Computed values

Crystal	Space group	System	Functional	Remark	Result
ordered Ga0.25Sc0.75N	Pmm2	at p = 8 GPa	LDA	-	calculated Eg^dir 1.454 eV
LiMn2S4	Fd-3m	-0.75% strain applied along the [110] axis	GGA-PBE	-	mean atomic volume 17.0 Å3/atom
Th2CeO6	Immm	+1.6% uniaxial strain along [001], other dimensions held	r²SCAN	doubtful	direction-averaged hole mass mh (harmonic mean) 1.328 m_e
Fe3Ni	Fm-3m	-	GGA-PBEsol	-	net magnetic moment μ 2.11 μ_B/atom